* ScPaTe4 in No. 10: r2SCAN+rVV10 shifted to the HSE06 gap long-wavelength refractive index 3.09, optical permittivity ε_opt 9.56, real refractive index (589 nm) 4.09, double refraction at long wavelengths 0.427, optical anisotropy Δn (589 nm) 0.894, photon energy at which the direct absorption coefficient reaches 1 μm⁻¹ 1.79 eV